{"formula": "BN", "sg": "F-43m", "case": "C-vacancy pair (C_N–Va_B), charge 0, spin 1, about C3v symmetry, nucleus: B with 4 N at 1.53 to 1.58 Å, 1.53 Å from the atom with the most spin, mean of 6 alike", "xc": "hybrid DFT (HSE06)", "remark": "in a test radical the isotropic part was over 25% off the all-electron value", "isotropic ¹¹B hyperfine coupling a [MHz]": -7.72, "axial ¹¹B hyperfine coupling b (A∥ = a + 2b) [MHz]": 1.45}
{"formula": "C", "sg": "Fd-3m", "case": "B-Be pair (B_C–Be_C), charge 0, spin 1/2, about Cs symmetry, nucleus: B with 3 C at 1.53 to 1.54 Å and 1 Be at 2.03 Å, part of the defect, 2.82 Å from the atom with the most spin", "xc": "PBEsol on HSE06 geometries", "remark": "probably depends on the cell's size", "isotropic ¹¹B hyperfine coupling a [MHz]": -1.95, "axial ¹¹B hyperfine coupling b (A∥ = a + 2b) [MHz]": 1.40, "quadrupole coupling eQVzz/h of ¹¹B [MHz]": 4.52, "net spin on the atom (in its Voronoi cell) [electrons]": 0.006}
{"formula": "diamond cubic Si", "sg": "Fd-3m", "case": "B-Te pair (B_Si–Te_Si), charge 0, spin 1/2, about Cs symmetry, nucleus: B with 3 Si at 2.07 Å and 1 Te at 2.40 Å, part of the defect, 4.24 Å from the atom with the most spin", "xc": "DD-PBE0 on HSE06 geometries", "remark": "the cell is far too small for this state; sensitive to the k-mesh", "isotropic ¹¹B hyperfine coupling a [MHz]": 2.59, "axial ¹¹B hyperfine coupling b (A∥ = a + 2b) [MHz]": 2.57, "quadrupole coupling eQVzz/h of ¹¹B [MHz]": 2.35, "net spin on the atom (in its Voronoi cell) [electrons]": 0.046}